First-principles data

Al$_3$Ni$_2$ (P-3m1, no. 164), randomly located aluminum vacancy defects (V_Al), Al-site fraction 10%, overall site fraction 6.0/100, no phonons, direction-averaged
functional: LDA + Kubo-Greenwood on PBEsol geometries
remark: not checked against measurements
electrical resistivity in the T → 0 limit: 52.2 μΩ cm
concentration-normalised residual resistivity of the defects: 8.7 μΩ cm per % of sites

PtSi (Pnma, no. 62), randomly located silicon vacancy defects (V_Si), Si-site fraction 12%, overall site fraction 6.0/100, no phonons, direction-averaged
functional: PBEsol + Kubo-Greenwood
remark: not checked against measurements; the perfect host distorts too; part may come from the host's own distortion; a cell changed shape, which a film might not allow
electrical resistivity in the T → 0 limit: 115 μΩ cm
concentration-normalised residual resistivity of the defects: 19 μΩ cm per % of sites

AlRh (Pm-3m, no. 221), randomly distributed O interstitials, concentration of 2.8 per 100 host sites, no thermal vibrations, isotropic average
functional: r²SCAN + Kubo-Greenwood on PBEsol geometries
remark: not checked against measurements
electrical resistivity in the T → 0 limit: 75.1 μΩ cm
concentration-normalised residual resistivity of the defects: 27 μΩ cm per % of sites

Al3Nb (I4/mmm), randomly placed interstitial O atoms, D022 structure, 6.2 per 100 lattice sites, atoms at rest, averaged over directions
functional: r²SCAN + Kubo-Greenwood on PBEsol geometries
remark: not checked against measurements; the extrapolation to zero broadening is over 20% unsure; the cells have too few levels near the Fermi level for a sure extrapolation; the true value may be far higher, owing to localization; the host has few or slow carriers, so it may be off severalfold
electrical resistivity in the T → 0 limit: 543 μΩ cm
concentration-normalised residual resistivity of the defects: 87 μΩ cm per % of sites

Ru (P63/mmc), randomly placed P atoms on Ru sites, 6.2 per 100 lattice sites, atoms at rest, averaged over directions
functional: PBEsol + Kubo-Greenwood
remark: not checked against measurements
electrical resistivity in the T → 0 limit: 52.3 μΩ cm
concentration-normalised residual resistivity of the defects: 8.4 μΩ cm per % of sites

Ta (Im-3m, no. 229), randomly distributed N interstitials, concentration of 6.0 per 100 host sites, no thermal vibrations, isotropic average
functional: PBEsol + Kubo-Greenwood
remark: not checked against measurements
electrical resistivity in the T → 0 limit: 27.7 μΩ cm
concentration-normalised residual resistivity of the defects: 4.6 μΩ cm per % of sites

NiSi (Pnma, no. 62), randomly distributed substitutional C on Si sites, Si-site fraction 24%, overall site fraction 12.0/100, no phonons, direction-averaged
functional: LDA + Kubo-Greenwood on PBEsol geometries
remark: not checked against measurements; many defects may have changed form on relaxing; not fully relaxed
electrical resistivity in the T → 0 limit: 112 μΩ cm
concentration-normalised residual resistivity of the defects: 9.3 μΩ cm per % of sites

NiSi$_2$ (Fm-3m, no. 225), randomly distributed substitutional Si on Ni sites, Ni-site fraction 36%, overall site fraction 12.1/100, no phonons, direction-averaged
functional: r²SCAN + Kubo-Greenwood on PBEsol geometries
remark: not checked against measurements; the lattice partly rebuilt itself on relaxing; a cell changed shape, which a film might not allow
electrical resistivity in the T → 0 limit: 125 μΩ cm
concentration-normalised residual resistivity of the defects: 10 μΩ cm per % of sites

Ru2Al3 (I4/mmm), antisite disorder, long-range order parameter 0.00, where 1 is ordered and 0 random, atoms at rest, averaged over directions
functional: LDA + Kubo-Greenwood on PBEsol geometries
remark: not checked against measurements; run without spin, though such a defect may be magnetic; the lattice partly rebuilt itself on relaxing; a cell changed shape, which a film might not allow
electrical resistivity in the T → 0 limit: 210 μΩ cm

AlRu (Pm-3m, no. 221), randomly distributed substitutional S on Al sites, Al-site fraction 24%, overall site fraction 11.8/100, no phonons, direction-averaged
functional: PBEsol + Kubo-Greenwood
remark: not checked against measurements
electrical resistivity in the T → 0 limit: 50.1 μΩ cm
concentration-normalised residual resistivity of the defects: 4.2 μΩ cm per % of sites

VSi$_2$ (P6$_2$22, no. 180), randomly distributed substitutional V on Si sites, Si-site fraction 9%, overall site fraction 5.8/100, no phonons, direction-averaged
functional: LDA + Kubo-Greenwood on PBEsol geometries
remark: not checked against measurements; the host has few or slow carriers, so it may be off severalfold
electrical resistivity in the T → 0 limit: 169 μΩ cm
concentration-normalised residual resistivity of the defects: 29 μΩ cm per % of sites

TiAl in amorphous form, quenched from the liquid, stationary atoms
functional: LDA + Kubo-Greenwood on PBEsol geometries
remark: the same calculation in r2SCAN missed its lab check on glasses; a learned potential made the glass
residual (temperature-independent) part of the resistivity: 183 μΩ cm

AlRe$_2$ (I4/mmm, no. 139), chemical (antisite) disorder, S$_{LRO}$ = 0.74, versus 1 for the ordered crystal and 0 for random site occupancy, static ions, orientational average
functional: r²SCAN + Kubo-Greenwood on PBEsol geometries
remark: not checked against measurements; a cell changed shape, which a film might not allow
electrical resistivity in the T → 0 limit: 213 μΩ cm

TiAl$_3$ (I4/mmm, no. 139), randomly located titanium vacancy defects (V_Ti), D0₂₂ structure, 12.0 defects per 100 lattice sites, i.e. 48% of the Ti sublattice, static lattice, directionally averaged
functional: r²SCAN + Kubo-Greenwood on PBEsol geometries
remark: not checked against measurements; many defects may have changed form on relaxing; a cell changed shape, which a film might not allow
electrical resistivity in the T → 0 limit: 122 μΩ cm
concentration-normalised residual resistivity of the defects: 10 μΩ cm per % of sites

Ta2N (P-3m1), randomly placed O atoms on N sites, 6.1 per 100 lattice sites, or 18% of the N sites, atoms at rest, averaged over directions
functional: PBEsol + Kubo-Greenwood
remark: not checked against measurements; the extrapolation to zero broadening is over 20% unsure; a cell changed shape, which a film might not allow
electrical resistivity in the T → 0 limit: 13.4 μΩ cm
concentration-normalised residual resistivity of the defects: 2.2 μΩ cm per % of sites

Ni$_2$Si (Pnma, no. 62), randomly located silicon vacancy defects (V_Si), Si-site fraction 9%, overall site fraction 3.1/100, no phonons, direction-averaged
functional: PBEsol + Kubo-Greenwood
remark: not checked against measurements; the extrapolation to zero broadening is over 20% unsure
electrical resistivity in the T → 0 limit: 61.1 μΩ cm
concentration-normalised residual resistivity of the defects: 20 μΩ cm per % of sites

WSi$_2$ (I4/mmm, no. 139), randomly distributed C interstitials, concentration of 12.2 per 100 host sites, no thermal vibrations, isotropic average
functional: r²SCAN + Kubo-Greenwood on PBEsol geometries
remark: not checked against measurements; the true value may be far higher, owing to localization; the host has few or slow carriers, so it may be off severalfold; the interstitials may not be on their most stable site; another site could change it twofold or more; a cell changed shape, which a film might not allow
electrical resistivity in the T → 0 limit: 448 μΩ cm
concentration-normalised residual resistivity of the defects: 37 μΩ cm per % of sites

Al3Ir (P63/mmc), randomly placed Ir atoms on Al sites, 6.2 per 100 lattice sites, or 8% of the Al sites, atoms at rest, averaged over directions
functional: PBEsol + Kubo-Greenwood
remark: not checked against measurements; the perfect host distorts too; many defects may have changed form on relaxing
electrical resistivity in the T → 0 limit: 170 μΩ cm
concentration-normalised residual resistivity of the defects: 27 μΩ cm per % of sites

Al$_3$Os$_2$ (I4/mmm, no. 139), chemical (antisite) disorder, long-range order parameter 0.75, where 1 is ordered and 0 random, begun with parallel moments, atoms at rest, averaged over directions, two spin channels in parallel
functional: r²SCAN + Kubo-Greenwood on PBEsol geometries
remark: not checked against measurements; spin mixing could raise it; the true value may be far higher, owing to localization; spin-orbit coupling, which is left out, would probably raise it; some moments ended antiparallel, which may not be the lowest order; this functional tends to overestimate metals' moments
electrical resistivity in the T → 0 limit: 392 μΩ cm

TiSi$_2$ (Cmcm, no. 63), randomly located silicon vacancy defects (V_Si), Si-site fraction 9%, overall site fraction 6.1/100, no phonons, direction-averaged
functional: PBEsol + Kubo-Greenwood
remark: not checked against measurements
electrical resistivity in the T → 0 limit: 179 μΩ cm
concentration-normalised residual resistivity of the defects: 30 μΩ cm per % of sites

W (Im-3m, no. 229), randomly distributed substitutional Al on W sites, concentration of 6.0 per 100 host sites, no thermal vibrations, isotropic average
functional: PBEsol + Kubo-Greenwood
remark: not checked against measurements; spin-orbit coupling, which is left out, would probably raise it
electrical resistivity in the T → 0 limit: 54.1 μΩ cm
concentration-normalised residual resistivity of the defects: 9.0 μΩ cm per % of sites

Mo2N (I41/amd), randomly placed Cl atoms on N sites, 6.2 per 100 lattice sites, or 19% of the N sites, atoms at rest, averaged over directions
functional: PBEsol + Kubo-Greenwood
remark: not checked against measurements; the perfect host distorts too; even the perfect host changes shape in PBEsol, so it may not keep this structure; a cell changed shape, which a film might not allow; not fully relaxed
electrical resistivity in the T → 0 limit: 115 μΩ cm
concentration-normalised residual resistivity of the defects: 18 μΩ cm per % of sites

Ti (P63/mmc), randomly placed interstitial B atoms, 12.0 per 100 lattice sites, atoms at rest, averaged over directions
functional: LDA + Kubo-Greenwood on PBEsol geometries
remark: not checked against measurements; the lattice partly rebuilt itself on relaxing; a cell changed shape, which a film might not allow
electrical resistivity in the T → 0 limit: 159 μΩ cm
concentration-normalised residual resistivity of the defects: 13 μΩ cm per % of sites